{"formula": "MoPdZr2", "sg": "P4/mmm", "xc": "MS2", "average DOS within approximately ±0.2 eV of the Fermi level [states/eV per atom]": 0.645, "average electron speed at the Fermi level [10⁵ m/s]": 3.770}
{"formula": "O4PdS", "sg": "C2/c", "xc": "HSE06", "calculated VBM–CBM gap [eV]": 3.23}
{"formula": "Pb2S3Se2Zn3", "sg": "R3m", "case": "on the lattice of Hg2Zn3S3Se2", "xc": "PBEsol", "remark": "without LO-TO splitting", "highest phonon wavenumber at q = 0 (without LO–TO splitting) [cm⁻¹]": 319}
{"formula": "BIn3N4", "sg": "P-43m", "xc": "GFN1-xTB (tight binding)", "K_0 [GPa]": 107}